Calculated properties

We ran r2SCAN on Li2O (Pnma) (at 4 GPa) and found that its hole mass (harmonic mean over directions) is 1.540 m_e.
We ran rVV10 on CsCoS2 (R3m) and found that its hole mass (harmonic mean over directions) is 1.984 m_e.
When Cu6SnWS8 (F-43m) is calculated with r2SCAN, the hole mass (harmonic mean over directions) is 0.505 m_e.
When Fr2AsOF5 (I4mm) (at 4.5 GPa) is calculated with r2SCAN (remark: doubtful), the hole mass (harmonic mean over directions) is 1.820 m_e.
When C10H34N4Rb2O22P4 (P-1) is calculated with PBEsol (remark: doubtful), the hole mass (harmonic mean over directions) is 6.693 m_e.
We ran PBEsol on scandium dioxide (C2/m) (biaxially strained by +2.4% in the (001) plane, cell otherwise fixed) and found that its hole mass (harmonic mean over directions) is 1.811 m_e and its mean in-plane stress, positive in tension is 9.383 GPa.
When rhombohedral sulphur (R-3) ((0001) plane strained biaxially by +2.25%) is calculated with MGGAC, the hole mass (harmonic mean over directions) is 2.877 m_e.
When IGZO (R3m) ((11-20) plane strained biaxially by -1.5%) is calculated with PBEsol (remark: doubtful), the hole mass (harmonic mean over directions) is 1.068 m_e.
When MgZn2Cl6 (C2/m) (biaxially strained by -2.25% in the (001) plane, cell otherwise fixed) is calculated with vdW-DF-cx (remark: doubtful), the hole mass (harmonic mean over directions) is 1.080 m_e.
We ran r2SCAN on CsScSe2 (C2/c) and found that its hole mass (harmonic mean over directions) is 1.456 m_e, its shear modulus (Hill average) is 5.54 GPa, its Young's modulus (Hill average) is 14.45 GPa, its Poisson's ratio (Hill average) is 0.304 and its longitudinal speed of sound in a polycrystal is 2.354 km/s.
We ran BEEF-vdW on scandium(III) selenide (Fddd) (+1.5% uniaxial strain parallel to [001]) and found that its hole mass (harmonic mean over directions) is 0.370 m_e, its energy relative to the unstrained cell is 1.344 meV/atom and its uniaxial stress, positive in tension is 1.191 GPa.
When zinc-blende CdSe (F-43m) (+0.8% biaxial strain in the (110) plane) is calculated with mBEEF, the hole mass (harmonic mean over directions) is 0.288 m_e, the energy relative to the unstrained cell is 0.608 meV/atom and the mean in-plane stress, positive in tension is 0.673 GPa. When unstrained CdSe (P63mc) is measured, the hole mass is 0.6 m_e (density-of-states).